Calculated properties

crystal & symmetry & system & functional & remark & top optical phonon [cm-1] \\
\hline
cadmium iodide & - & isolated sheet, in-plane ε$_{xx}$ = ε$_{yy}$ = +1.5% & PBEsol+D3 & without LO-TO splitting & 158 \\
HLiTe & Pmc2$_{1}$ & - & SevenNet-0 (machine-learned potential) & without LO-TO splitting & 2220 \\
AuS$_{2}$Sb & P4mm & uniaxial [110] strain of +2.4% & revPBE+D3(BJ) & without LO-TO splitting & 323 \\
cubic potassium antimonide & - & - & PBEsol & without LO-TO splitting & 117 \\